Simulation summary

intermetallic Mn$_{2}$Ni$_{2}$PdCu (space group I4/mmm) was studied in DFT-PBEsol, where its net moment equals 1.45 μB per atom.